Simulation summary

LAK with a full core hole on r2SCAN geometries gives an O atom (of a hydroxyl; neighbours Zn at 1.99 Å (which has 5 O), Zn at 2.03 Å (4 O), Zn at 2.15 Å (5 O); H at 0.967 Å; 0.97 Å from the defect) at interstitial H (charge +1; as a hydroxyl; nearest metals Zn at 2.2 Å, Zn at 2.3 Å, Zn at 2.5 Å, Zn at 2.8 Å and Zn at 2.9 Å) in amorphous oxide of In and Zn in the atomic ratio 1:5 (1 eV broadening, energy scale calibrated to ZnO's measured peak) (remark: such values missed their lab check; a learned potential made the glass) an O K-edge absorption onset at a cross section of 0.25 Mb of 531.99 eV, a centre of gravity of the oxygen K-edge X-ray absorption spectrum over 528–548 eV of 539.39 eV, an oxygen K-edge absorption peak energy (1st of 5 peaks) of 532.8 eV, an energy position of oxygen K-edge XANES peak 2 of 5 of 536.2 eV, an energy of the 3rd of 5 absorption maxima at the oxygen K edge of 538.7 eV and an O K-edge NEXAFS peak position (4th of 5) of 542.3 eV.

LAK on r2SCAN geometries predicts that an O atom (neighbours Ga at 1.84 Å (which has 3 O), Zn at 1.99 Å (4 O), In at 2.04 Å (4 O); 3.5 Å from the defect) at an O vacancy holding one H (charge 0; as H on metal; the missing O was bonded to 2 In, 1 Ga and 1 Zn; nearest metals Zn at 1.7 Å, Ga at 1.9 Å, In at 2.3 Å, In at 2.6 Å and In at 3.9 Å) in low-density a-InGaZnO4 (ρ = 5.24 g/cm³) (remark: a learned potential made the glass; this form is never the stable one in HSE06) has a s-orbital spin population in the atom's PAW sphere of 0.008 electrons and a np↑ − np↓ within the atomic PAW sphere of 0.066 electrons.

r2SCAN+rVV10 predicts that the reaction O-Ta(NMe2)3(OH)* + H2O → O-Ta(NMe2)2(OH)2* + HNMe2 (co-reactant's ligand exchange; following O-H* + Ta(NMe2)5 → O-Ta(NMe2)4* + HNMe2 and then O-Ta(NMe2)4* + H2O → O-Ta(NMe2)3(OH)* + HNMe2; the grafted Ta is bonded to one O of the surface) on α-cristobalite SiO2(101) with a single-silanol density of 4.9 nm⁻² (1.63 nm² cell) (remark: this method missed its lab check on barriers) has an Ea (from the adsorbed state) of 0.50 eV, an E(TS) − E(separated reactants) of -0.60 eV, a reverse barrier height measured from the adsorbed product state of 1.08 eV and an overall barrier for reaction and desorption, taken as the largest uphill energy difference from any earlier to any later state of 1.08 eV.

r2SCAN+rVV10//rev-vdW-DF2 gives the reaction Sc(Me-amd)3* → Sc(CH3NC(CH3)NCH2)(Me-amd)2* + H* on Al/Sc-terminated Al3Sc(111) precovered with 6.9 H per nm² (2.03 nm² cell, Me-amd: N,N'-dimethylacetamidinate) (remark: the same calculation in rev-vdW-DF2 missed its lab check on clean surfaces' barriers; the layer rearranges into a higher form than its reference, and a lower one may exist; the search may have missed a lower arrangement of the layer) an energy barrier for the surface reaction from the adsorbed initial state of 1.27 eV and an ETS − E(gas-phase reactant) of -0.73 eV.

DFT-r2SCAN predicts that Zn-site Tc in zinc oxide (net spin 3 μB at charge +2 and 4 μB at charge +1, in a metastable form at charge +2) (remark: such values missed their lab check) has a lattice relaxation energy in charge state +2, starting from the relaxed structure of charge state +1 of 0.99 eV, a Huang–Rhys factor for lattice relaxation after the charge-state change +1 → +2, evaluated in charge state +2 of 30, an effective mode energy in charge state +2, one-dimensional +2/+1 configuration coordinate of 29 meV and an effective mode energy in charge state +1, one-dimensional +2/+1 configuration coordinate of 26 meV.

HSE06 at r2SCAN's lattice predicts that As on Si's site next to interstitial N in 4H-SiC (space group P63mc) (4H polytype, charge +1, C1 symmetry, local vibrational mode: the 3rd highest of 4) (remark: may lie within the host's longitudinal optical band) has a harmonic vibrational wavenumber of 1016 1/cm.

DFT-PBEsol predicts that perovskite SrZrO3 with 1 Zn for Zr and 2 Ta for Zr in 8 formula units (lowest arrangement found, stress-free, space group P-1) (remark: not checked against measurements) has a lowest zone-centre optical mode frequency (40-atom cell, LO–TO splitting neglected) of 63 1/cm and a maximum zone-center optical frequency ω_max for the 40-atom cell excluding LO-TO splitting of 809 1/cm.

PBE0-D3(BJ)/SMD//B3LYP-D4 gives the aqueous cleavage of the Sn-O bond of Sn(CH3)(OH)2-OSn(OH)2CH3 (a cluster model of a tin-oxo resist) by HF with H3O⁺ (3 further explicit waters, etchant at 1 mol/L, its parts already together, a path on which the metal first binds the new group) (remark: this method missed its lab check; the vibrations don't confirm a saddle; includes the metal's uptake of water; the metal may hold too few waters; forms with a further bridge, which can be much lower, were left out) a Gibbs free energy of the first transition state (Sn-F bond formation and H transfer) relative to the separated reactants at 25 °C of -32.7 kJ mol⁻¹.